Simulation summary

Y4RuPt3 intermetallic (space group P4/mmm, No. 123), (110) surface plane, 4.8 Å thin film / r²SCAN / nearest-neighbor distance averaged over all atoms: 2.719 Å / z_max − z_min of the slab's atomic positions: 2.757 Å / min. internuclear distance: 2.578 Å
FrRb2Ag3As2 (space group R-3m), Se substituting for As, 1 in 8 / HSE06 / calculated widest gap in the density of states around E_F: 1.792 eV / calculated energy separation between the highest filled and lowest empty states: 0.000 eV
Bi2Te3, sheet / MS1 / electron affinity χ: 4.24 eV
ordered Hf0.8Ti0.2N (space group I4/m, No. 87) / MS-B86bl (remark: doubtful: it includes the strain energy of another functional's geometry) / formation energy from the elements: -1.63 eV/atom